{"compound": "the gas-phase reaction Ru(Me-amd)2(CO)2 + NH3 → Ru(NH2)(Me-amd)(CO)2 + HMe-amd", "system": "Me-amd: N,N'-dimethylacetamidinato", "method": "transition-state theory on ωB97M(2)//PBE0-D3(BJ)", "remark": "not checked against measurements; the saddle lies below the separated products; the reactants first form a complex; the barrier from the reactants' complex may be much higher", "log10 of the effective first-order rate constant in s⁻¹ for 100 Pa of coreactant at 200 °C": -5.1, "log10 of the effective first-order rate constant in s⁻¹ for 100 Pa of coreactant at 300 °C": -2.5, "log10 of the effective first-order rate constant in s⁻¹ for 100 Pa of coreactant at 400 °C": -0.7}
{"compound": "gas-phase reaction Ir(C5Me5)(CO)2 + H2 → IrH(CO)2 + C5Me5H", "method": "transition-state theory on ωB97M(2)//PBE0-D3(BJ)", "remark": "not checked against measurements; the saddle lies below the separated products; oxidative addition wasn't searched", "log10 of the effective first-order rate constant in s⁻¹ for 100 Pa of coreactant at 200 °C": -16.9, "log10 of the effective first-order rate constant in s⁻¹ for 100 Pa of coreactant at 300 °C": -12.1, "log10 of the effective first-order rate constant in s⁻¹ for 100 Pa of coreactant at 400 °C": -9.3}
{"compound": "gas-phase reaction Si2Cl6 + NH3 → Si(SiCl3)Cl2(NH2) + HCl", "method": "transition-state theory on CCSD(T)//PBE0-D3(BJ)", "remark": "not checked against measurements; the barrier from the reactants' complex may be much higher", "log10 of the effective first-order rate constant in s⁻¹ for 100 Pa of coreactant at 200 °C": -2.9, "log10 of the effective first-order rate constant in s⁻¹ for 100 Pa of coreactant at 300 °C": -1.9, "log10 of the effective first-order rate constant in s⁻¹ for 100 Pa of coreactant at 400 °C": -1.2}
{"compound": "the gas-phase reaction TiEt4 + H2O → TiEt3(OH) + C2H6", "method": "transition-state theory on PBE0-D3(BJ)", "remark": "not checked against measurements; the barrier from the reactants' complex may be much higher", "log10 of the effective first-order rate constant in s⁻¹ for 100 Pa of coreactant at 200 °C": 0.1, "log10 of the effective first-order rate constant in s⁻¹ for 100 Pa of coreactant at 300 °C": 0.3, "log10 of the effective first-order rate constant in s⁻¹ for 100 Pa of coreactant at 400 °C": 0.5}